First-principles data

- half-Heusler TaIrGe(1 1 0) surface, t_film = 8.4 Å: PET-MAD-S 1.6 (machine-learned potential) surface energy 2.4 J/m2
- Cu6Zn5Al (Cmmm), (010) surface, 12.6 Å film: HSE12s (remark: doubtful: it includes the strain energy of another functional's geometry) surface energy 1.2 J/m2
- tetragonal Ta-Nb-Mo compound Ta2NbMo3(1 1 0) surface (P4/mmm), t_film = 9.0 Å: HISS (remark: doubtful: it includes the strain energy of another functional's geometry) surface energy 3.1 J/m2
- cubic Rb-Ba-Hg-Bi compound RbBaHgBi(1 1 0) surface (F-43m), t_film = 8.9 Å: r2SCAN surface energy 0.3 J/m2
- trigonal HfTaSi2C4(11-20) surface (P3m1), t_film = 8.1 Å: r2SCAN surface energy 1.7 J/m2
- rhombohedral titanium gold carbide (Ti2Au2C) (R-3m), (10-11) slab, t_film = 10.5 Å: AM05 (remark: doubtful: it includes the strain energy of another functional's geometry) surface energy 1.9 J/m2
- hexagonal Mn-Pt-Al compound MnPtAl(11-20) surface (P63/mmc), t_film = 4.3 Å: r2SCAN (remark: doubtful: it includes the strain energy of another functional's geometry) surface energy 1.7 J/m2
- rhombohedral Cs-Li-Tl-Bi compound CsLiTlBi(11-20) surface (R3m), t_film = 7.3 Å: r2SCAN surface energy 0.3 J/m2
- tetragonal lanthanum scandium phosphide (LaScP) (I4/mmm), (1 0 0) slab, t_film = 6.3 Å: r2SCAN surface energy 1.1 J/m2
- Hf3NbCN2 (I4mm), (100) surface, 4.5 Å film: PBEsol surface energy 1.8 J/m2
- orthorhombic Hf-Pt-Cu compound HfPt2Cu(0 0 1) surface (Pmmn), t_film = 9.6 Å: MACE-MPA-0 (machine-learned potential) surface energy 1.3 J/m2
- trigonal sodium iridium sulfide (NaIrS2) (P-3m1), (11-20) slab, t_film = 7.3 Å: HISS (remark: doubtful: it includes the strain energy of another functional's geometry) surface energy 1.3 J/m2
- FeCo2Ga (Fm-3m), (110) surface, 6.0 Å film: HSE06 (remark: doubtful: it includes the strain energy of another functional's geometry) surface energy 1.8 J/m2
- monoclinic Au-Ag-In compound Au6Ag2In(0 0 1) surface (C2/m), t_film = 8.2 Å: PBEsol surface energy 1.3 J/m2
- cubic Al(0 0 1) surface (P4132), t_film = 10.4 Å: mBEEF (remark: doubtful: it includes the strain energy of another functional's geometry) surface energy 0.9 J/m2; vs expt.: Al (fcc, Fm-3m): mean surface energy = 1.085 J/m² (polycrystal)
- monoclinic Sr-Au-Sn compound SrAu2Sn2(0 1 0) surface (P21/m), t_film = 4.6 Å: HSEsol (remark: doubtful: it includes the strain energy of another functional's geometry) surface energy 0.7 J/m2
- Cs2Sb2Al2O7 (P-3m1), (10-11) surface, 8.7 Å film: PET-OMat-S (machine-learned potential) surface energy 0.6 J/m2
- MnCo3 (I4/mmm), (100) surface, 6.9 Å film: PBEsol surface energy 3.3 J/m2
- rhombohedral V-Cr compound V3Cr4(11-20) surface (R3m), t_film = 10.1 Å: r2SCAN+rVV10 (remark: doubtful: it includes the strain energy of another functional's geometry) surface energy 3.5 J/m2
- hexagonal strontium palladium copper arsenide (Sr2PdCuAs2) (P-6m2), (11-20) slab, t_film = 6.3 Å: MACE-MPA-0 (machine-learned potential) surface energy 0.9 J/m2
- tetragonal calcium cobalt phosphide (CaCo2P2) (P4/nmm), (1 0 0) slab, t_film = 7.7 Å: SevenNet-l3i5 (machine-learned potential) surface energy 1.1 J/m2
- tetragonal V-Rh-Ga compound VRh2Ga(1 1 0) surface (P4/mmm), t_film = 7.9 Å: r2SCAN+SOC surface energy 2.1 J/m2
- rhombohedral tantalum ruthenium cobalt silicide (Ta2RuCoSi2) (R-3m), (11-20) slab, t_film = 5.9 Å: r2SCAN surface energy 2.1 J/m2
- tetragonal lanthanum rhodium germanide (LaRhGe) (I41md), (1 1 0) slab, t_film = 4.6 Å: BEEF-vdW (remark: doubtful: it includes the strain energy of another functional's geometry) surface energy 1.0 J/m2